In, (001) film, about 12 Å thick, with Fe for the outermost In | PBEsol (remark: doubtful) | electronic DOS in a window of about ±0.2 eV centered on the Fermi energy 0.966 states/eV per atom
TaVRu2 (110) surface (P4/mmm), 8.3 Å thick film | PBE | electronic DOS in a window of about ±0.2 eV centered on the Fermi energy 1.096 states/eV per atom
Ti2Cu (100) surface (I4/mmm), 7.2 Å thick film | r2SCAN | electronic DOS in a window of about ±0.2 eV centered on the Fermi energy 0.981 states/eV per atom
BeOs2Si (110) surface (Fm-3m), 4.1 Å thick film | PBEsol | electronic DOS in a window of about ±0.2 eV centered on the Fermi energy 1.161 states/eV per atom
AgCuSn, (001) film, about 13 Å thick, with Sb for the outermost Sn | PBEsol | electronic DOS in a window of about ±0.2 eV centered on the Fermi energy 0.371 states/eV per atom
Li3Ag (0001) surface (P6_3/mmc), 7.0 Å thick film | RPBE | electronic DOS in a window of about ±0.2 eV centered on the Fermi energy 0.522 states/eV per atom
ZrTa2C3 (Immm), (001) surface, 14.5 Å film | AM05 | electronic DOS in a window of about ±0.2 eV centered on the Fermi energy 0.277 states/eV per atom
CoFe (010) surface (Amm2), 8.0 Å thick film | PBE | electronic DOS in a window of about ±0.2 eV centered on the Fermi energy 0.943 states/eV per atom | spin polarization near the Fermi level -71.31 % | largest single-site spin moment (m_max) 2.829 Bohr magnetons
TaMoS4 (Pm) | PBE | electronic DOS in a window of about ±0.2 eV centered on the Fermi energy 0.434 states/eV per atom
WTiSi2 (010) surface (P-6m2), 4.5 Å thick film | PBE | electronic DOS in a window of about ±0.2 eV centered on the Fermi energy 0.995 states/eV per atom
rutile WO2 (P42/mnm) | PBE | electronic DOS in a window of about ±0.2 eV centered on the Fermi energy 0.265 states/eV per atom
LaTiGe2 (001) surface (Cmcm), 8.3 Å thick film | r2SCAN | electronic DOS in a window of about ±0.2 eV centered on the Fermi energy 0.997 states/eV per atom
FeMoSi2 (100) surface (P2_1), 9.3 Å thick film | PBE | electronic DOS in a window of about ±0.2 eV centered on the Fermi energy 0.797 states/eV per atom | spin polarization near the Fermi level 2.37 % | largest single-site spin moment (m_max) 1.754 Bohr magnetons
TiNiSi2 (001) surface (Pmmn), 4.8 Å thick film | PBEsol | electronic DOS in a window of about ±0.2 eV centered on the Fermi energy 0.580 states/eV per atom
Hf3TiCN3 (110) surface (P4mm), 4.5 Å thick film | PBE (remark: doubtful) | electronic DOS in a window of about ±0.2 eV centered on the Fermi energy 0.441 states/eV per atom
WMo2Ni2 (C2/m) | WC | electronic DOS in a window of about ±0.2 eV centered on the Fermi energy 0.678 states/eV per atom